According to r2SCAN meta-GGA, H at an interstitial site (H_i) in tetragonal zirconium orthosilicate (space group I41/amd, No. 141) (total magnetization (μB): 0 for q = +1, 1 for q = 0) (remark: one charge is never the lowest (negative U); such values missed their lab check) has an E_rel (q = +1, from the q = 0 geometry) of 0.62 eV, a mean number of phonons emitted (Huang–Rhys factor) on relaxing in charge state +1 from the charge 0 geometry of 9.7, a 1D effective phonon energy ħΩ, charge +1, +1/0 CCD of 50 meV, a 1D effective phonon energy ħΩ, charge 0, +1/0 CCD of 33 meV and a PL band width W(0 K) for hole capture by the 0 state of 0.54 eV.
According to ωB97M-V/SMD//B3LYP-D4, the aqueous cleavage of the Si-Sb bond of Si(OH)3-SbH2 (a cluster model of antimony-doped silicon) by HF (microsolvated by 3 extra waters, 1 mol/L etchant, associative route) (remark: this method missed its lab check) has an effective activation Gibbs energy at 25 °C (maximum rise above the lowest preceding minimum, reactants included) of 54.2 kJ mol⁻¹, a log10 of the per-bond transition state theory rate in s⁻¹ at 25 °C in 1 M etchant of 3.3 and a base-10 logarithm of the second-order rate constant per bond in L/(mol·s) from the Eyring equation at 25 °C and infinite dilution of 3.3.
According to r2SCAN meta-GGA, an In atom (bonded to 6 O; to 7 O without the defect; 2.55 Å from the defect) at an O vacancy (charge +2; the missing O was bonded to 4 In; nearest metals In at 2.0 Å, In at 2.6 Å, In at 2.6 Å, In at 2.7 Å and In at 3.6 Å) in a-InGaZnO (In:Ga:Zn = 4:1:1) (remark: not checked against measurements; a learned potential made the glass; includes a lasting rearrangement of the glass; without the cell's charged background, about 0.2 eV higher per unit of positive charge; with the core hole its sign may differ) has an initial-state ΔBE(In 1s) vs. the In mean in the defect-free film of -0.06 eV and a ΔEB(In 1s, initial state) with respect to the same site in the defect-free cell of 0.08 eV.
At the RPBE on r2SCAN geometries level, interstitial Ta in amorphous Ru80P20 (initially placed in the largest voids and relaxed, averaged over sites) (remark: not checked against measurements; a learned potential made the glass; other atoms move most in some hops) shows an E_sol at the saddle point of the easiest hop, referenced to bulk Ta of 0.97 eV.
According to r2SCAN meta-GGA, an O atom (bonded to 2 In and 1 Ga; 2.38 Å from the defect) at interstitial H (charge -1; as H on metal; nearest metals Ga at 1.7 Å, In at 1.9 Å, Ga at 2.9 Å, Ga at 3.0 Å and In at 3.5 Å) in amorphous In-Ga-O with In:Ga = 1:1 (remark: not checked against measurements; a learned potential made the glass; usually not the lowest form at this charge; without the cell's charged background, about 0.2 eV higher per unit of positive charge; with the core hole its sign may differ) has an initial-state ΔBE(O 1s) vs. the O mean in the defect-free film of -0.83 eV and a ΔEB(O 1s, initial state) with respect to the same site in the defect-free cell of -0.11 eV.
According to HSE06 hybrid DFT, an N vacancy near the interface of SiO2 on the polar faces of GaN (3.2 Å into the GaN from interface 2, the N face, (000-1), of GaN against SiO2, at a site bonded to 4 Ga) (remark: one site in one model; this method missed its lab check) has an isotropic Ga-69 hyperfine coupling constant of the atom with the largest spin density, charge state +2 of 227.6 MHz.
According to r2SCAN on r2SCAN+rVV10 geometries, intact adsorbed (3-aminopropyl)triethoxysilane on uncovered (0001) face of ruthenium (coverage = 0.63/nm2) has a Φ_(surface+adsorbate) of 3.13 eV.
At the r2SCAN+rVV10 level, the reaction Zn(C2H5)2(g) → ZnC2H5* + C2H5* (dissociative adsorption; ZnC2H5 goes to the P atom and C2H5 to the In atom) at two bonded surface atoms (bare In and bare P) on bare InP(110) (in-plane supercell area of 1.47 nm²) (remark: not checked against measurements) shows an adsorption energy E_ads of the reactant (negative = exothermic) of -1.05 eV and a reaction energy relative to the separated reactants of -1.48 eV.
At the HSE06 hybrid DFT level, O vacancy with added H near the amorphous La2O3/amorphous SiO2 interface (6.1 Å deep in a-La2O3, measured from interface 1) (remark: one site in one model; includes a wider rearrangement of the stack; not checked against measurements) shows a binding energy of H relative to a free H atom (positive if bound), charge state +1 before and after binding of 3.36 eV and an Eb(H) at EF = EC of a-La2O3 (vs. free H atom, Eb > 0 means bound) of 1.80 eV.
According to HSE06 hybrid DFT, a substitutional Mn impurity at the Hf site (MnHf) in ordered Hf0.5Zr0.5O2 (space group Pc, No. 7) (polar orthorhombic phase, Hf and Zr in alternate (001) planes, charge 0, spin 3/2, about C1 symmetry, nucleus: O with 1 Mn at 2.05 Å, 2 Zr at 2.15 to 2.41 Å and 1 Hf at 2.29 Å, 2.05 Å from the atom with the most spin) has an isotropic hyperfine interaction with the oxygen-17 nucleus of 1.24 MHz, a uniaxial hyperfine constant b of the oxygen-17 nucleus (A∥ = a + 2b) of 2.62 MHz, a quadrupolar coupling constant χ of oxygen-17 of -3.25 MHz, an electric field gradient asymmetry parameter of 0.36, a ∫(ρ↑ − ρ↓) dV over the atom's Voronoi cell of -0.022 electrons and a local s-channel spin population (PAW-sphere projection) of -0.001 electrons.
At the r2SCAN-D4//ωB97X-D3(BJ) level, the gas-phase reaction of (η5-C5H5)In with PH3 to form In(PH2) and C5H6 shows a H(products) − H(reactants) at 298 K of 108.1 kJ mol⁻¹.
According to HSE06 on r2SCAN geometries, a Zn atom (bonded to 4 O at 1.98 to 2.04 Å) (the higher in coupling of 2 such) in amorphous In-Zn-O with In:Zn = 1:2 (undefected host, quenched structure no. 7) (remark: such values missed their lab check; a learned potential made the glass) has a nuclear quadrupole coupling constant C_Q of ⁶⁷Zn of -9.7 MHz.